With DFT (PBEsol), we obtain for the band of the Hf-O stretch of OH bonded to Hf (mixed with the bend of OH bonded to Hf; the 2nd highest in wavenumber of 3 such; one mode per cell) at the reacting site before the step Hf-O-H* + AlMe3 → Hf-O-AlMe2* + CH4 (earlier: HfCl4 binds at O-H and loses Cl as HCl, then H2O replaces the grafted group's Cl with OH, releasing HCl (three times)) on α-cristobalite SiO2(101) with 4.9 single silanols per nm² (1.6 nm² cell) (remark: not checked against measurements; less sure, as it couples to atoms that were held; rough, from few k-points) an absolute IR intensity A per cell (E ∥ surface, both directions summed) of 86 km/mol.
Calculations on the band of the O-H stretch of OH bonded to Ga (one mode per cell) at the reacting site before the step O-H* + O-ZnEt* → (O)2Zn* + C2H6 (earlier: ZnEt2 binds at O-H and loses Et as C2H6) on amorphous InGaZnO4 with a surface OH density of 6.9 nm⁻² (1.2 nm² per periodic cell) with rev-vdW-DF2 (remark: not checked against measurements; one small patch, and a learned potential made the glass) yield an absolute IR intensity A per cell (E-field perpendicular to the surface) of 2.9 km/mol.
With DFT (PBEsol), we obtain for the band of the O-H stretch of OH bonded to Si (3 modes per cell) at the reacting site after the step O-H* + SiMe3(NMe2) → O-SiMe3* + HNMe2 on OH/Si(111) at 1 ML coverage (one OH atop each surface Si) (1.2 nm² per periodic cell) (remark: not checked against measurements; an idealized termination; the product may have lower forms; rough, from few k-points) an absolute IR intensity A per cell (E ∥ surface, both directions summed) of 530 km/mol.
Calculations on the band of the rock of CH3 bonded to N (mixed with the antisymmetric N-C stretch of CH3 bonded to N; the lower in wavenumber of 2 such; 3 modes per cell) at the reacting site after the step SiMe3(NMe2) → SiMe3* + NMe2* on m-HfO2(-111) surface without adsorbates (1.3 nm² per periodic cell) with DFT (PBEsol) (remark: not checked against measurements; the product may have lower forms) yield an absolute IR intensity A per cell (E-field perpendicular to the surface) of 3.0 km/mol.
With r²SCAN+rVV10, we obtain for the band of the N-H stretch of weakly hydrogen-bonded NH bonded to two Si (one mode per cell) at the reacting site after the step N-HfCl3* + N2H4 → N-HfCl2(NHNH2)* + HCl (earlier: HfCl4 binds at N-H and loses Cl as HCl) on (0001) surface of β-Si3N4 bearing 6.0 NH2 and 6.0 NH per square nanometer (1.5 nm² per periodic cell) (remark: not checked against measurements; the product may have lower forms) an absolute IR intensity A per cell (E-field perpendicular to the surface) of 17 km/mol.
Calculations on the band of the twist of CH2 bonded to C and N (3 modes per cell) at the reacting site after the step Ge-H* + Hf(NEtMe)4 → Ge-Hf(NEtMe)3* + HNEtMe on H-terminated Ge(100)-(2×1) (one H per dimer atom) (1.3 nm² per periodic cell) with DFT (PBEsol) (remark: not checked against measurements; the product may have lower forms) yield an absolute IR intensity A per cell (E-field perpendicular to the surface) of 0.6 km/mol.